| crystal | space group | case | method | remark | total spin moment per cell [μ_B] | highest spin magnetic moment among all atomic sites [μ_B] |
|---|---|---|---|---|---|---|
| HgZn7S7Te | No. 6 | neutral point defect V(Zn) (site 1 of 7), 32 atoms per supercell | r2SCAN | doubtful: the moment doesn't fit the electron count, so bands are partly filled on this k-mesh | 1.099 | 0.197 |
| MgCd2ZnTe4 | No. 6 | point defect Al(Zn), on 1 of 4 sublattice sites | r2SCAN | doubtful | 0.167 | 0.049 |
| CaCuAs | No. 157 | point defect Co(Cu), on 1 of 9 sublattice sites | r2SCAN | - | 2 | 1.821 |
| Li2CoGeS4 | Pc | P substituting for S (site 1 of 4), 1 in 16 | r²SCAN+rVV10 | - | 13 | 2.469 |